{"compound": "ZrWO5", "space_group": "Pmm2", "system": "at 5 GPa", "method": "PBE", "maximum first-shell bond length around zirconium [Å]": 2.164, "volume strain εV [%]": -6.871}
{"compound": "SnZrPb2O6", "space_group": "#25", "system": "(010) in-plane biaxial strain of +2.4%", "method": "PBEsol", "maximum first-shell bond length around zirconium [Å]": 2.317, "lattice strain perpendicular to the (010) planes [%]": -1.456}